Simulation summary

- GdRhTe (space group F-43m): DFT (r2SCAN) B0 103 GPa
- intermetallic Nb2Mo (space group I4/mmm, tetragonal): r²SCAN+rVV10 B0 208 GPa
- Al4Sb3P (space group I-42m, tetragonal): r²SCAN+rVV10 B0 64 GPa
- Rb2HfO3 (space group Pnma): DFT (r2SCAN) B0 52 GPa
- MoGeAs (space group C2/m): DFT (r2SCAN) B0 151 GPa
- lithium tin telluride LiSn2Te3 (space group Immm, orthorhombic): r²SCAN+rVV10 B0 42 GPa
- sodium vanadium oxide Na2VO3 (space group Pnma, orthorhombic): DFT (r2SCAN) B0 72 GPa
- SrLaBi (space group I4/mmm): r²SCAN+rVV10 B0 36 GPa
- cobalt beryllium boride Co3Be2B (space group Cmmm, orthorhombic): DFT (r2SCAN) B0 251 GPa
- actinium hafnium nitride AcHf2N3 (space group P-3m1, trigonal): DFT (r2SCAN) B0 188 GPa
- intermetallic Hf2Sn (space group P63/mmc, hexagonal): DFT (r2SCAN) B0 121 GPa
- iron nickel germanide FeNi6Ge (space group Fm-3m, cubic): DFT (r2SCAN) B0 210 GPa